cubic diamond (C), substitutional Sc, charge 0, spin 1/2, about Cs symmetry, nucleus: C with 4 C at 1.52 to 1.55 Å, 2.25 Å from the atom with the most spin, mean of 2 alike by HSE06 => isotropic ¹³C hyperfine coupling constant 21.8 MHz, b(¹³C) (where A∥ = a + 2b) 2.87 MHz, Voronoi atomic spin population ρ 0.022 electrons, spin-up minus spin-down s occupation in the atom's PAW sphere 0.003 electrons, p-orbital spin population in the atom's PAW sphere 0.013 electrons
4H-SiC, interstitial Au, 4H polytype, charge +2, spin 1/2, about Cs symmetry, nucleus: C with 3 Si at 1.82 to 1.83 Å and 1 Au at 2.04 Å, 3.63 Å from the atom with the most spin by PBEsol on HSE06 geometries => isotropic ¹³C hyperfine coupling constant 2.49 MHz, b(¹³C) (where A∥ = a + 2b) 8.11 MHz, Voronoi atomic spin population ρ 0.083 electrons